DFT results

LAK on r2SCAN geometries run on low-density a-InGaZnO4 (ρ = 4.75 g/cm³), O atom (bonded to 1 In, 1 Ga and 1 Zn; 3.06 Å from the defect) at an O vacancy holding one H (charge +1; as H on metal; the missing O was bonded to 2 In and 1 Zn; nearest metals In at 2.1 Å, Zn at 2.5 Å, In at 2.6 Å, Zn at 2.9 Å and Zn at 3.7 Å) (remark: such values missed their lab check; a learned potential made the glass) finished: NQCC C_Q for ¹⁷O = 5.13 MHz
r²SCAN run on a-InGaZnO (In:Ga:Zn = 2:3:1), O vacancy (charge +1; the missing O was bonded to 2 In and 2 Ga; nearest metals Ga at 1.9 Å, In at 2.0 Å, In at 2.6 Å, Ga at 2.7 Å and Zn at 3.0 Å) (remark: not checked against measurements; a learned potential made the glass; this form is never the stable one in HSE06) finished: standard deviation of the full EPR spectrum due to In, Ga and H hyperfine splittings = 144.7 mT, rms EPR linewidth ΔB_rms (whole pattern, In, Ga and H hyperfine structure, top-contributing nucleus left out) = 46.4 mT, normalized participation ratio of the spin density (~170-atom cell) = 0.050
r2SCAN+rVV10 run on clean (0001) facet of Co, reaction [C2H3O2]* + Ru(tmm)(CO)3 → [C2H3O2]Ru(tmm)(CO)2* + CO (Ru(tmm)(CO)3 = tricarbonyl(trimethylenemethane)ruthenium) at a full inhibitor layer of acetic acid (bound by AcOH → C2H3O2* + ½ H2; 6.8 per nm²), 1.47 nm² cell (remark: not checked against measurements; from a constrained structure, not a true saddle) finished: energy of the transition state with respect to the separated reactants = 1.70 eV, activation barrier from the adsorbed state = 2.03 eV
GGA-PBEsol run on Al3Zr (I4/mmm), off-center C on Al's site, the 4e Al site, D023 structure (remark: not checked against measurements) finished: relative formation energy of C (most stable site = 0) under extreme Al-rich conditions, at which a native defect forms at no energy cost = 2.14 eV, relative formation energy of C (most stable site = 0) under extreme Zr-rich conditions, at which a native defect forms at no energy cost = 1.27 eV, defect formation energy relative to the lowest-energy C site, with chemical potentials halfway between their extremes = 1.71 eV
rev-vdW-DF2//r2SCAN+rVV10 run on α-cristobalite SiO2(101) with 4.9 single silanols per nm², reaction O-ZrCl3* + H → O-ZrCl2* + HCl (ligand's removal by a hydrogen atom; following O-H* + ZrCl4 → O-ZrCl3* + HCl; the grafted Zr is bonded to one O and one OH of the surface), 1.63 nm² cell (remark: not checked against measurements) finished: activation energy from the adsorbed state = 0.07 eV, barrier height measured from the separated reactants = 0.03 eV, reverse barrier from the adsorbed products = 0.23 eV, largest energy rise from any state to any later state along the reaction coordinate, including product desorption = 0.55 eV
LAK on r2SCAN geometries run on amorphous In-Ga-Zn oxide (In:Ga:Zn = 1:1:4), In atom (bonded to 5 O; 3.36 Å from the defect) at an O vacancy holding one H (charge -1; as H on metal; the missing O was bonded to 1 In and 3 Zn; nearest metals Ga at 1.5 Å, In at 1.8 Å, Zn at 2.5 Å, Zn at 2.6 Å and Zn at 3.3 Å) (remark: such values missed their lab check, which had only other elements; a learned potential made the glass; metals trap two of the electrons, and in HSE06 such forms are almost never as stable as charge +1) finished: ¹¹⁵In quadrupolar coupling constant C_Q = -159 MHz
LAK on r2SCAN geometries run on amorphous In-Ga-Zn oxide (In:Ga:Zn = 5:1:3), O atom (bonded to 3 In and 1 Zn; 2.77 Å from the defect) (the 2nd highest in coupling of 3 such) at interstitial H (charge -1; as H on metal; nearest metals In at 2.0 Å, In at 2.0 Å, Zn at 2.4 Å, Zn at 2.8 Å and In at 3.6 Å) (remark: such values missed their lab check; a learned potential made the glass; usually not the lowest form at this charge) finished: NQCC C_Q for ¹⁷O = 2.37 MHz
harmonic transition-state theory on rev-vdW-DF2 run on the reaction H2O* + I* → HI* + OH* on W(110) (remark: this method missed its lab check on barriers) finished: common logarithm of the rate constant of the forward reaction in s⁻¹ per site, at 200 °C and unit coverages = 0.7, common logarithm of the rate constant of the forward reaction in s⁻¹ per site, at 300 °C and unit coverages = 2.7, common logarithm of the rate constant of the forward reaction in s⁻¹ per site, at 400 °C and unit coverages = 4.0, log10(k_rev/s⁻¹) at 300 °C, per site at unit coverages = 11.6
HSE06 + Boltzmann transport with a constant mean free path run on thiospinel Rh2CuS4, r2SCAN structure (remark: the same calculation in r2SCAN missed its lab check; the mean Hall coefficient's sign depends on the scattering that is assumed) finished: 295 K Hall concentration (unsigned, from the mean Hall coefficient) = 2.03 ×10²² cm⁻³, Hall mobility at 295 K normalized to a 1 nm mean free path = 1.27 cm2/V·s
HSE06 on r2SCAN geometries run on amorphous In2O3, O atom (bonded to 3 In; 2.71 Å from the defect) at an O vacancy holding two H (charge 0; as two H on metals; the missing O was bonded to 4 In; nearest metals In at 1.8 Å, In at 2.4 Å, In at 2.5 Å, In at 3.1 Å and In at 3.7 Å) (remark: such values missed their lab check; a learned potential made the glass) finished: NQCC C_Q for ¹⁷O = 5.14 MHz
r2SCAN+rVV10 run on clean (0001) facet of Ru, thiophene adsorbed, 1.01 nm² cell finished: shift in the slab cell's dipole moment caused by adsorption (positive end towards vacuum counted as positive) = 0.51 e Å, Δφ on adsorption = -0.94 eV, zero-point correction to the adsorption energy, ΔE_ZPE = -0.01 eV, molar entropy of adsorption (harmonic) at 250 °C and 1 bar = -194 J/(mol K)
r2SCAN on HSE06 geometries run on HfO2 (Pca21), C on O's site, charge +1, spin 1/2, on the O site with 4 Hf at a mean 2.18 Å, about C1 symmetry, nucleus: Hf with 6 O at 2.02 to 2.35 Å and 1 C at 2.51 Å, 2.51 Å from the atom with the most spin (remark: the electron may be partly the host's own) finished: spin-up minus spin-down electron count in the atom's Voronoi cell = 0.037 electrons
scalar-relativistic MP2 run on single gas-phase pair of neutral Ni and Se atoms, lowest electronic state found, head-on collision, by centre-of-mass energy (remark: not checked against measurements) finished: turning-point distance for a collision energy of 3 eV = 1.551 angstrom, turning-point distance for a collision energy of 10 eV = 1.402 angstrom, turning-point distance for a collision energy of 30 eV = 1.218 angstrom, turning-point distance for a collision energy of 100 eV = 0.991 angstrom
r2SCAN+rVV10 run on Ir(111) with an adatom, reaction Ir* + 2 HCl(g) + 3 CO(g) → IrCl2(CO)3(g) + H2(g) at the added Ir atom (originally bonded to 3 Ir), 1.59 nm² cell (remark: not checked against measurements) finished: total reaction energy per atom removed = -3.64 eV
r2SCAN+rVV10 run on Ge(111) surface with each topmost Ge atom bonded to one H atom, etch step (*Ge)SiH2F + H2O(g) → *GeH + SiH2F(OH)(g) (H2O breaking the last Si-Ge back bond), 1.25 nm² cell (remark: its k-points omit Γ, so the gap may be too wide) finished: pre-reaction highest occupied energy level of the slab with respect to vacuum = -4.78 eV, slab conduction band minimum (CBM) including surface states, relative to vacuum, before reaction = -3.30 eV, highest occupied energy level of the slab relative to vacuum after the reaction step and removal of any gaseous product = -4.69 eV
r2SCAN+rVV10 run on polar orthorhombic (Pca21) HfO2 with Sc on 6.25% of the cation sites and F on 3.12% of the anion sites, stress-free, one quasi-random Hf30Sc2O62F2 cell finished: effective coordination number of F = 2.9, d_mean(F), bond length = 2.205 angstrom